formula, space group, system, method, root-mean-square displacement of Lu along one axis at 298 K by r2SCAN [Å]
Al23LuB48, R-3m, element: Lu, "r²SCAN, harmonic", 0.053